Computed values

compound	symmetry	method	result
Na3PO4	Pmn21	r2SCAN+rVV10	frequency of the softest optical mode at the Brillouin-zone center 77 cm⁻¹; highest zone-centre phonon wavenumber with the longitudinal-optical (LO) correction 1098 cm⁻¹
Na2WSe4	Pnma	r2SCAN+rVV10	frequency of the softest optical mode at the Brillouin-zone center 8 cm⁻¹; highest zone-centre phonon wavenumber with the longitudinal-optical (LO) correction 326 cm⁻¹
Tl2PbW2O8 (thallium lead tungsten oxide)	R-3m, #166	r2SCAN+rVV10	frequency of the softest optical mode at the Brillouin-zone center -56 cm⁻¹; highest zone-centre phonon wavenumber with the longitudinal-optical (LO) correction 962 cm⁻¹
Rb3NbTe4 (rubidium niobium telluride)	Cmc21, #36	r2SCAN+rVV10	frequency of the softest optical mode at the Brillouin-zone center 19 cm⁻¹; highest zone-centre phonon wavenumber with the longitudinal-optical (LO) correction 265 cm⁻¹
CaPtH2	P4/mmm	r²SCAN	frequency of the softest optical mode at the Brillouin-zone center 148 cm⁻¹; highest Γ-point phonon frequency without LO–TO splitting 1120 cm⁻¹
Te3O5F2	P21, #4	r2SCAN+rVV10	frequency of the softest optical mode at the Brillouin-zone center 23 cm⁻¹; highest zone-centre phonon wavenumber with the longitudinal-optical (LO) correction 821 cm⁻¹; minimum eigenvalue of the static dielectric tensor 15.15
orthorhombic GeS2	Fdd2, #43	r2SCAN+rVV10	frequency of the softest optical mode at the Brillouin-zone center 37 cm⁻¹; highest vibrational frequency 442 cm⁻¹
Bi2O2S	Pnnm, #58	r2SCAN+rVV10	frequency of the softest optical mode at the Brillouin-zone center 12 cm⁻¹; highest zone-centre phonon wavenumber with the longitudinal-optical (LO) correction 545 cm⁻¹; average frequency of the IR-active modes 58 cm⁻¹